rhombohedral Cs3K2AuSb2 (R-3m), +2.4% equibiaxial strain in (0001) by r2SCAN meta-GGA => εs 13
alpha-germanium nitride, +1.2% equibiaxial strain in (11-20) by r2SCAN meta-GGA => εs 9; vs experimental value: Ge3N4 (phase not stated): static permittivity = 6.5 (film)
rhombohedral CaSc2TiO6 (R-3), constrained to the CaSc2HfO6 lattice by r2SCAN meta-GGA => εs 33
tetragonal Ba2CdWO6 (I4/m), under an applied pressure of 6 GPa by r2SCAN meta-GGA => εs 22
Ba2LuSbO6 (Fm-3m) by r2SCAN meta-GGA => εs 20
hexagonal CuAlS2 (copper aluminum disulfide) (P6_3/mmc), +1.2% uniaxial deformation along [11-20] by r2SCAN meta-GGA => εs 9; vs experimental value: unstrained CuAlS2 (I-42d): static permittivity = 7
orthorhombic Ag3PS4 (silver thiophosphate) (Pmn2_1), -1% equibiaxial strain in (100) by DFT (PBEsol) (remark: doubtful) => εs 10
orthorhombic GeS2 (germanium disulfide) (Fdd2) by DFT (PBEsol) => εs 7
orthorhombic Al4NP2As (Pmm2), -1% uniaxial deformation along [001] by DFT (PBEsol) (remark: doubtful) => εs 13
monoclinic K2Li2ThO4 (C2/m) by r2SCAN meta-GGA => εs 10
SnHfO3 (R3m), started as R3m by r2SCAN meta-GGA => εs 22
In2S2Se (I41md) by r2SCAN meta-GGA => εs 7